Computed values

r²SCAN run on hexagonal CoNiSn [#194] finished: magnetization M = 0.00 μB/atom
r2SCAN+rVV10 run on NbO(SeO3)F [P21/m] finished: formation enthalpy = -2.09 eV per atom
r²SCAN run on Hf13Pd5Ag2 [P4/mmm] finished: volume = 19.5 Å^3/atom
r2SCAN+U run on Cu2ZnMn(AsO4)2 [P1] finished: bulk modulus B = 51 GPa
r²SCAN run on monoclinic SrW₂O₇ [#14] finished: magnetization M = 0.00 μB/atom
r²SCAN run on monoclinic Co₂Ru₅ [#8] finished: formation enthalpy = 0.03 eV per atom
HSE run on cubic Al₄SbAs₃ [#215] finished: calculated bandgap = 1.36 eV
GGA-PBEsol run on Nb2Fe [I4/mmm] finished: G-modulus = 42 GPa, Young's modulus = 119 GPa
r2SCAN+U run on GeV2O5 [Fddd] finished: magnetization M = 0.00 μB/atom
r²SCAN run on orthorhombic In₂SiO₅ [#71] finished: formation enthalpy = -2.02 eV per atom
r²SCAN run on Nb3C [C2/m], no spin finished: formation enthalpy = -0.41 eV per atom
r²SCAN run on orthorhombic Ba₂LuO₃(O₂) [#59] (remark: the magnetic order is undecided) finished: magnetization M = 0.12 μB/atom